Calculated properties

crystal; symmetry; functional; net magnetization [μB per atom]
NaCa2YFe2Nb2O12; Cc; r2SCANh; 0.0
LaRh2Al5; Immm; r2SCAN; 0.0